Relaxed structures from a DFT study of interstitial H at the P core of the perfect 60° dislocation in InP (F-43m)

They can include metastable forms and reference structures, such as a clean host or a free molecule. Learned potentials proposed many of the starting structures, and made any amorphous part.

The defect in the dipole's cell (HIn288P288), relaxed in r2SCAN:
577
Lattice="19.6787 -20.5315 -0.9592 23.5939 20.5315 0.4259 0 0 16.707" pbc="T T T"
P 11.495 -0.818 -0.16
P 23.93 -3.847 -0.06
In 19.063 -2.974 -0.064
In 26.343 -2.991 -0.054
P 16.719 -3.885 0.04
P 21.712 -7.256 0.125
P 29.09 -7.188 0.14
In 24.119 -6.407 0.094
P 31.575 -3.566 0.095
P 21.511 -17.531 0.211
In 23.965 -16.653 0.205
P 24.135 -14.088 0.225
In 26.581 -13.253 0.232
P 26.642 -10.669 0.194
In 21.778 -9.817 0.201
In 29.077 -9.799 0.221
In 16.912 -6.428 0.207
In 31.518 -6.219 0.196
In 16.806 -16.683 0.27
P 16.95 -14.129 0.337
In 19.344 -13.242 0.263
P 19.379 -10.685 0.261
In 14.626 -9.86 0.396
P 14.555 -7.328 0.404
In 12.075 -3.283 0.415
In 34.199 -2.891 0.413
P 12.244 -10.716 0.533
In 9.816 -6.648 0.638
P 42.136 -0.464 0.584
In 37.469 0.436 0.617
P 35 -0.413 0.697
P 7.4 -7.341 0.761
P 9.77 -4.151 0.795
P 38.001 2.957 0.77
In 5.353 -2.941 0.925
In 33.447 4.063 0.941
In 35.857 7.298 0.889
P 33.44 6.57 1
P 6.015 -0.439 1.134
In 1.309 0.47 1.106
P 31.089 3.182 1.068
In 31.011 10.673 1.103
H 11.294 -0.315 1.154
In 8.492 0.408 1.191
P 9.209 2.895 1.196
In 28.657 7.348 1.173
P 28.614 9.873 1.204
In 11.796 3.642 1.319
P 11.772 6.27 1.267
P 26.308 6.424 1.303
In 14.194 7.219 1.331
P 14.208 9.83 1.262
P 21.486 9.814 1.343
In 16.645 10.677 1.329
In 23.883 10.695 1.306
P 16.725 13.26 1.33
P 23.949 13.251 1.344
In 26.341 14.152 1.294
In 26.447 3.879 1.357
P 19.118 6.391 1.386
In 21.522 7.253 1.371
In 19.171 14.096 1.368
P 19.403 16.658 1.436
P 26.542 16.703 1.391
In 21.858 17.547 1.438
P 14.909 -0.542 1.513
P 16.864 2.96 1.456
P 24.107 2.959 1.47
In 19.275 3.829 1.479
In 17.277 0.413 1.635
P 22.161 -0.463 1.725
P 29.316 -0.419 1.716
In 24.527 0.426 1.713
P 20.282 -3.85 2.045
In 22.666 -2.989 2.004
In 31.419 0.856 2.025
P 27.675 -3.801 2.069
In 15.511 -3.017 2.103
In 30.121 -2.896 2.123
P 25.374 -7.243 2.194
In 20.491 -6.402 2.208
In 27.797 -6.378 2.212
P 17.934 -17.571 2.349
In 20.35 -16.659 2.306
P 20.522 -14.101 2.346
In 22.938 -13.23 2.315
P 22.991 -10.666 2.291
P 30.277 -10.717 2.324
In 25.413 -9.817 2.276
P 18.112 -7.277 2.296
P 32.73 -7.158 2.309
In 15.806 -13.241 2.436
In 18.191 -9.826 2.354
P 15.81 -10.702 2.473
In 13.368 -6.503 2.511
In 35.202 -6.384 2.456
P 13.234 -3.972 2.526
P 35.394 -3.807 2.509
In 11.049 -9.917 2.638
In 37.908 -2.995 2.57
P 11.016 -7.406 2.71
P 38.563 -0.486 2.698
In 41.012 0.431 2.679
In 34.047 0.681 2.826
In 6.282 -6.446 2.87
In 8.769 -3.178 2.926
In 36.948 3.918 2.871
P 6.371 -3.907 2.995
P 34.555 3.164 3.007
P 37.012 6.445 2.962
In 32.258 7.372 3.105
P 2.445 -0.425 3.188
In 4.905 0.475 3.236
P 5.474 2.999 3.25
In 29.915 4.047 3.168
P 29.867 6.556 3.248
P 32.218 9.886 3.176
P 9.524 -0.733 3.27
In 7.984 3.804 3.284
P 8.103 6.386 3.285
In 10.566 7.199 3.346
In 27.443 10.725 3.306
In 13.006 10.752 3.337
P 13.149 2.854 3.416
P 15.456 6.377 3.433
In 25.113 7.283 3.395
P 17.863 9.815 3.422
P 25.066 9.833 3.387
In 20.283 10.67 3.432
P 27.479 13.264 3.369
In 22.778 14.116 3.441
In 13.601 0.288 3.519
P 27.644 3.013 3.45
In 15.569 3.796 3.515
In 22.9 3.842 3.547
P 22.736 6.396 3.462
In 17.88 7.241 3.466
P 20.364 13.235 3.453
P 23.01 16.672 3.517
In 25.428 17.591 3.493
P 20.519 2.968 3.585
P 18.539 -0.456 3.766
P 25.758 -0.47 3.836
In 20.917 0.426 3.778
In 28.077 0.501 3.767
P 23.93 -3.846 4.117
In 19.056 -2.974 4.112
In 26.343 -2.99 4.123
P 16.711 -3.879 4.215
P 21.712 -7.256 4.302
P 29.09 -7.186 4.318
In 24.119 -6.407 4.27
P 31.575 -3.565 4.272
P 21.513 -17.533 4.387
In 16.806 -16.683 4.447
In 23.968 -16.654 4.383
P 24.136 -14.089 4.402
In 26.582 -13.255 4.411
In 19.344 -13.241 4.44
P 19.38 -10.685 4.438
P 26.643 -10.67 4.372
In 21.779 -9.816 4.378
In 29.077 -9.797 4.399
In 16.912 -6.421 4.384
In 31.518 -6.219 4.374
P 11.428 -0.635 4.4
P 16.951 -14.129 4.513
In 14.625 -9.858 4.573
P 14.557 -7.326 4.585
In 12.056 -3.088 4.63
In 34.2 -2.891 4.59
P 12.245 -10.714 4.71
In 9.824 -6.623 4.816
P 42.14 -0.465 4.76
In 37.469 0.436 4.794
P 7.409 -7.332 4.939
P 35 -0.413 4.874
P 38.001 2.957 4.946
P 9.802 -4.132 4.978
In 5.352 -2.932 5.105
In 33.447 4.064 5.117
In 35.857 7.3 5.066
P 31.089 3.183 5.244
P 33.44 6.571 5.177
P 6.045 -0.448 5.314
In 8.57 0.398 5.337
In 1.315 0.467 5.283
In 28.659 7.352 5.35
In 31.015 10.682 5.28
P 9.216 2.904 5.371
P 11.775 6.262 5.442
P 14.209 9.83 5.439
P 28.618 9.877 5.381
In 11.796 3.623 5.477
In 26.448 3.881 5.534
P 26.31 6.426 5.479
In 14.191 7.218 5.506
In 21.522 7.254 5.548
P 21.487 9.815 5.519
In 16.645 10.677 5.505
In 23.883 10.695 5.483
P 16.726 13.26 5.507
P 23.95 13.251 5.521
In 19.171 14.096 5.545
In 26.342 14.152 5.472
P 16.865 2.961 5.632
P 24.108 2.96 5.647
P 19.118 6.393 5.563
P 19.404 16.658 5.613
P 26.544 16.702 5.568
In 21.859 17.547 5.614
P 14.935 -0.547 5.684
In 19.272 3.831 5.656
In 17.28 0.416 5.82
P 22.159 -0.462 5.902
P 29.316 -0.419 5.893
In 24.526 0.427 5.89
P 20.28 -3.849 6.219
P 27.675 -3.801 6.246
In 22.663 -2.988 6.18
In 31.42 0.856 6.2
In 15.506 -3.011 6.289
In 30.12 -2.896 6.299
P 25.374 -7.243 6.371
In 20.49 -6.4 6.384
In 27.797 -6.377 6.389
P 17.935 -17.572 6.525
In 20.351 -16.659 6.481
P 20.522 -14.101 6.522
In 22.939 -13.231 6.491
P 22.991 -10.666 6.468
P 30.278 -10.72 6.5
In 18.191 -9.824 6.53
In 25.413 -9.817 6.453
P 18.111 -7.275 6.472
P 32.73 -7.16 6.486
In 15.806 -13.241 6.612
P 15.81 -10.702 6.648
In 35.202 -6.385 6.633
In 13.362 -6.488 6.682
P 13.226 -3.965 6.686
P 35.394 -3.807 6.686
In 37.908 -2.995 6.746
In 11.049 -9.913 6.815
P 11.015 -7.404 6.886
P 38.563 -0.486 6.875
In 41.013 0.43 6.854
In 6.282 -6.442 7.046
In 34.047 0.681 7.003
In 36.948 3.918 7.048
In 8.77 -3.172 7.095
P 37.012 6.446 7.139
P 6.372 -3.907 7.172
P 34.555 3.164 7.184
In 29.915 4.048 7.345
In 32.258 7.373 7.281
P 2.45 -0.427 7.365
In 4.918 0.464 7.4
P 5.476 2.993 7.426
P 29.867 6.557 7.424
P 32.218 9.886 7.352
P 9.529 -0.732 7.451
In 7.985 3.798 7.458
P 8.105 6.381 7.462
In 10.568 7.194 7.518
In 27.444 10.726 7.482
In 13.006 10.75 7.513
P 27.48 13.264 7.546
In 13.564 0.272 7.645
P 13.143 2.848 7.582
P 27.644 3.014 7.627
P 15.454 6.373 7.609
P 22.736 6.397 7.639
In 17.877 7.239 7.642
In 25.114 7.283 7.572
P 17.863 9.813 7.599
P 25.067 9.833 7.564
In 20.282 10.669 7.609
P 20.363 13.234 7.629
In 22.778 14.115 7.617
In 15.56 3.79 7.688
In 22.899 3.843 7.724
P 23.011 16.672 7.694
In 25.429 17.591 7.668
P 20.519 2.968 7.762
P 18.545 -0.456 7.948
In 28.077 0.501 7.944
P 25.758 -0.47 8.012
In 20.919 0.427 7.958
P 23.929 -3.846 8.293
In 19.056 -2.974 8.288
In 26.342 -2.99 8.299
In 24.119 -6.406 8.447
P 16.714 -3.881 8.394
P 31.575 -3.565 8.449
P 26.642 -10.67 8.548
P 21.712 -7.255 8.478
P 29.09 -7.188 8.495
P 21.513 -17.533 8.563
In 16.806 -16.684 8.622
In 23.968 -16.656 8.555
P 24.136 -14.09 8.578
In 26.582 -13.255 8.585
In 19.344 -13.241 8.616
P 19.379 -10.684 8.614
In 21.778 -9.816 8.554
In 29.078 -9.8 8.575
In 16.91 -6.421 8.56
In 31.517 -6.22 8.55
P 11.42 -0.639 8.592
P 16.951 -14.13 8.688
In 14.625 -9.856 8.746
P 14.556 -7.326 8.753
In 12.063 -3.091 8.794
In 34.199 -2.891 8.767
P 12.245 -10.715 8.885
P 42.138 -0.465 8.936
In 9.823 -6.619 8.992
P 35 -0.413 9.05
In 37.469 0.436 8.97
P 7.409 -7.333 9.115
P 38.002 2.957 9.122
P 9.804 -4.13 9.151
In 35.857 7.299 9.242
In 5.351 -2.933 9.279
In 33.447 4.064 9.294
P 31.09 3.182 9.421
P 33.44 6.571 9.353
P 6.043 -0.449 9.494
In 8.573 0.387 9.512
In 1.313 0.467 9.454
In 28.659 7.352 9.526
In 31.015 10.682 9.456
P 9.213 2.898 9.55
In 11.793 3.616 9.642
P 11.774 6.258 9.617
P 14.209 9.827 9.616
P 28.618 9.876 9.558
In 26.341 14.151 9.647
In 26.448 3.881 9.71
P 19.117 6.391 9.739
P 26.31 6.425 9.656
In 14.19 7.214 9.68
In 21.52 7.253 9.724
P 21.486 9.814 9.696
In 16.644 10.676 9.682
In 23.882 10.694 9.659
P 16.725 13.259 9.683
P 23.949 13.251 9.697
In 19.17 14.095 9.721
P 26.543 16.701 9.745
P 14.922 -0.553 9.847
P 16.861 2.958 9.806
P 24.108 2.96 9.824
In 19.269 3.827 9.831
P 19.403 16.657 9.789
In 21.857 17.547 9.789
In 17.266 0.41 9.992
P 22.163 -0.462 10.079
P 29.316 -0.419 10.069
In 24.528 0.427 10.067
P 20.281 -3.85 10.396
P 27.675 -3.801 10.422
In 22.664 -2.989 10.357
In 31.42 0.856 10.378
P 25.373 -7.243 10.547
In 15.507 -3.005 10.463
In 30.12 -2.896 10.476
P 22.99 -10.665 10.644
In 25.413 -9.817 10.629
P 18.111 -7.276 10.648
In 20.491 -6.401 10.56
In 27.797 -6.378 10.565
P 17.934 -17.572 10.702
In 20.351 -16.66 10.656
P 20.522 -14.101 10.699
In 22.938 -13.23 10.666
P 30.278 -10.723 10.677
In 18.191 -9.824 10.706
P 32.729 -7.16 10.662
In 15.807 -13.244 10.787
P 15.811 -10.706 10.82
In 35.201 -6.385 10.809
P 13.231 -3.977 10.85
In 13.363 -6.498 10.853
P 35.393 -3.807 10.862
In 37.908 -2.995 10.922
In 11.048 -9.917 10.99
In 41.012 0.43 11.03
P 11.014 -7.408 11.06
P 38.563 -0.486 11.051
In 6.281 -6.446 11.221
In 34.047 0.68 11.179
In 36.948 3.917 11.224
P 6.37 -3.91 11.347
In 8.768 -3.178 11.265
P 37.012 6.444 11.315
P 34.555 3.163 11.36
P 2.439 -0.427 11.541
In 29.915 4.046 11.521
In 32.257 7.371 11.458
P 32.217 9.884 11.528
P 9.529 -0.739 11.641
In 4.902 0.468 11.565
P 5.473 2.994 11.602
In 7.982 3.801 11.628
P 8.104 6.383 11.638
P 29.867 6.555 11.601
In 10.569 7.19 11.691
In 25.113 7.282 11.748
P 25.066 9.832 11.74
In 13.005 10.749 11.688
In 27.443 10.725 11.659
P 27.478 13.263 11.723
In 13.551 0.269 11.804
P 13.14 2.843 11.754
P 27.643 3.013 11.804
P 15.453 6.37 11.784
P 22.735 6.396 11.815
In 17.876 7.237 11.818
P 17.861 9.811 11.775
In 20.281 10.668 11.785
P 20.362 13.233 11.806
In 22.776 14.114 11.793
In 25.423 17.59 11.841
P 20.518 2.967 11.937
In 15.56 3.786 11.862
In 22.898 3.842 11.9
P 23.006 16.671 11.87
P 18.547 -0.459 12.116
In 20.921 0.426 12.133
In 28.077 0.501 12.121
P 25.758 -0.47 12.19
P 23.93 -3.846 12.47
In 19.057 -2.976 12.464
In 26.343 -2.99 12.476
In 24.119 -6.407 12.623
P 16.712 -3.88 12.571
P 31.575 -3.566 12.625
P 21.511 -17.532 12.74
In 23.965 -16.652 12.729
P 26.642 -10.67 12.725
In 21.778 -9.816 12.731
P 21.712 -7.256 12.655
P 29.09 -7.188 12.671
In 16.912 -6.421 12.736
In 31.517 -6.22 12.727
In 16.806 -16.683 12.799
P 24.135 -14.088 12.755
In 26.581 -13.255 12.761
In 19.344 -13.242 12.792
P 19.379 -10.685 12.791
In 29.077 -9.8 12.751
P 11.422 -0.655 12.778
P 16.95 -14.129 12.867
In 14.628 -9.869 12.92
P 14.562 -7.34 12.919
In 12.067 -3.11 12.947
In 34.2 -2.891 12.944
P 12.244 -10.718 13.061
P 42.136 -0.465 13.114
In 37.469 0.436 13.147
In 9.823 -6.632 13.166
P 35.001 -0.413 13.227
P 7.407 -7.337 13.291
P 9.807 -4.14 13.318
P 38.001 2.957 13.3
In 5.341 -2.936 13.447
In 35.857 7.297 13.418
In 33.447 4.063 13.471
P 33.439 6.569 13.53
In 1.309 0.469 13.632
P 31.089 3.181 13.597
In 31.013 10.677 13.632
P 6.016 -0.448 13.666
In 8.522 0.4 13.656
P 9.204 2.896 13.727
In 28.658 7.35 13.703
P 28.616 9.874 13.734
In 11.785 3.609 13.808
P 11.773 6.252 13.795
P 26.309 6.424 13.833
P 14.208 9.827 13.792
In 23.881 10.693 13.835
In 26.338 14.15 13.822
In 26.447 3.879 13.887
P 19.116 6.389 13.916
In 14.188 7.214 13.853
In 21.52 7.252 13.901
P 21.485 9.813 13.872
In 16.644 10.675 13.858
P 23.947 13.25 13.873
P 16.725 13.258 13.86
In 19.17 14.095 13.898
P 26.535 16.7 13.92
P 14.927 -0.556 14.02
P 16.86 2.953 13.983
P 24.107 2.959 14
In 19.269 3.826 14.007
P 19.403 16.657 13.966
In 21.857 17.547 13.967
P 29.316 -0.42 14.246
In 17.279 0.404 14.16
In 24.527 0.426 14.244
P 22.161 -0.463 14.257
In 22.665 -2.989 14.534
P 20.281 -3.85 14.573
P 27.675 -3.802 14.6
In 15.518 -3.008 14.647
In 31.42 0.855 14.553
P 25.373 -7.243 14.724
In 20.491 -6.402 14.738
In 27.797 -6.378 14.742
In 30.12 -2.897 14.652
In 20.35 -16.659 14.834
In 22.938 -13.23 14.844
P 22.99 -10.666 14.821
In 25.413 -9.817 14.805
P 18.111 -7.277 14.825
P 32.73 -7.16 14.839
P 17.934 -17.571 14.879
P 20.522 -14.101 14.876
P 30.277 -10.722 14.853
In 18.19 -9.826 14.883
In 15.806 -13.242 14.966
P 15.809 -10.703 15.002
In 13.372 -6.531 15.019
In 35.202 -6.385 14.986
P 13.245 -4.009 14.998
P 35.393 -3.807 15.039
In 37.907 -2.995 15.1
In 11.047 -9.923 15.166
P 11.014 -7.413 15.237
P 38.563 -0.486 15.229
In 41.012 0.431 15.208
In 6.275 -6.455 15.395
In 8.753 -3.22 15.427
In 34.047 0.68 15.356
In 36.948 3.917 15.401
P 6.353 -3.917 15.518
P 34.555 3.163 15.537
P 37.012 6.445 15.492
In 32.256 7.369 15.634
P 2.437 -0.425 15.72
In 4.892 0.479 15.742
In 29.915 4.045 15.698
P 32.216 9.882 15.705
P 9.422 -0.742 15.809
P 5.47 3 15.779
In 7.98 3.802 15.808
P 8.102 6.383 15.816
P 29.866 6.554 15.778
In 27.441 10.722 15.835
In 10.565 7.193 15.865
In 25.112 7.281 15.925
P 25.064 9.831 15.917
In 13.005 10.75 15.865
P 27.473 13.26 15.899
In 13.733 0.386 16.021
P 13.142 2.886 15.95
P 27.643 3.012 15.98
In 15.583 3.809 16.044
P 15.456 6.383 15.962
P 22.734 6.395 15.992
In 17.882 7.242 15.995
P 17.863 9.815 15.952
In 20.283 10.67 15.962
P 20.363 13.234 15.983
In 22.777 14.115 15.971
P 23.008 16.672 16.048
In 25.425 17.59 16.021
P 20.518 2.967 16.114
In 22.899 3.841 16.077
P 18.542 -0.459 16.297
In 20.919 0.426 16.311
In 28.077 0.5 16.298
P 25.758 -0.471 16.366
